Simulation summary

Formula  Space group  Theory  Result
orthorhombic IIn₂O₈Y  Cmmm, no. 65  r²SCAN shifted to the HSE06 gap  index of refraction along a at a wavelength of 589 nm 2.06; refractive index nb at 589 nm 2.03; index of refraction for c-polarized light (589 nm) 2.07
Y3Ag3HfTe8  R-3m  r²SCAN+rVV10 shifted to the HSE06 gap  refractive index for 589 nm light polarised normal to the c axis 4.35; index of refraction for c-polarized light (589 nm) 3.94
RbGdCdSe3  Cmcm  r²SCAN+rVV10 shifted to the HSE06 gap  index of refraction along a at a wavelength of 589 nm 2.54; refractive index nb at 589 nm 2.39; index of refraction for c-polarized light (589 nm) 2.55
Cs2PaSeI5  I4mm  r²SCAN+rVV10 shifted to the HSE06 gap  refractive index for 589 nm light polarised normal to the c axis 2.15; index of refraction for c-polarized light (589 nm) 2.22